Computed values

r2SCAN+rVV10 gives Nd3ZnO in #63 a formation energy per atom of -1.37 eV atom⁻¹. r2SCAN+rVV10 predicts that SnV2O6 in #162 has a formation energy per atom of -2.40 eV atom⁻¹. r²SCAN gives Zr2CoCuSn2 in #122 a formation energy per atom of -0.53 eV atom⁻¹. r²SCAN gives Y15Pt16AuP16 in Fmm2 (no spin) a formation energy per atom of -1.43 eV atom⁻¹. r2SCANh predicts that AgCd2AlS4 in #121 has a formation energy per atom of -0.90 eV atom⁻¹. r²SCAN predicts that LiNb2O5 in #63 has a formation energy per atom of -2.76 eV atom⁻¹. r²SCAN gives HfTaAl6 in P4/mmm a formation energy per atom of -0.40 eV atom⁻¹. r²SCAN predicts that Sr5MgNb36O96 in #5 has a formation energy per atom of -2.95 eV atom⁻¹. r²SCAN gives KSi3As3 in Pbam a formation energy per atom of -0.33 eV atom⁻¹. r2SCAN+rVV10 predicts that Bi3InTe6 in R3m has a formation energy per atom of -0.29 eV atom⁻¹. HSE06 predicts that cubic aluminum arsenide has a formation energy per atom of -0.61 eV atom⁻¹. As measured, AlAs (F-43m) has a formation enthalpy of -116.3 kJ/mol (zincblende, 300 K). r²SCAN predicts that Y3Rh7As4 in #12 has a formation energy per atom of -0.99 eV atom⁻¹. r²SCAN gives Mn11Pd21 in P4/mmm a formation energy per atom of -0.44 eV atom⁻¹. r²SCAN gives Li12PtPa3Se16 in #5 a formation energy per atom of -1.34 eV atom⁻¹. r2SCAN+rVV10 predicts that LaBiSe3 in Pnma has a formation energy per atom of -1.37 eV atom⁻¹. r²SCAN gives Sr3MgZn7 in #63 a formation energy per atom of -0.20 eV atom⁻¹. r²SCAN predicts that L12 MnZn3 in Pm-3m has a formation energy per atom of -0.10 eV atom⁻¹. r2SCAN+rVV10 predicts that NaSr2AlP3 in #12 has a formation energy per atom of -1.07 eV atom⁻¹. r2SCAN+rVV10 predicts that WHg7As8P8 in #1 has a formation energy per atom of 0.20 eV atom⁻¹. PBEsol gives V3AsN in #63 a formation energy per atom of -0.88 eV atom⁻¹. PBEsol gives Ti3InC2 in #194 a formation energy per atom of -0.83 eV atom⁻¹. r2SCAN+rVV10 predicts that Sr5In2Bi6 in #55 has a formation energy per atom of -0.86 eV atom⁻¹. HSEsol gives Cd11Zn4PtTe16 in I-42m a formation energy per atom of -0.49 eV atom⁻¹. r2SCAN+D4 predicts that TaSe in #166 has a formation energy per atom of -0.69 eV atom⁻¹.